First-principles data

The (010) face of Al3P2As (Imm2) (film 5.9 angstroms in thickness) was studied in WC, where its conduction band minimum below the vacuum level equals 5.17 eV.